DFT results

HSE06 run on orthorhombic TaVO4 (F222, No. 22) (remark: not the ground state) finished: mean atomic volume = 12 Å^3/atom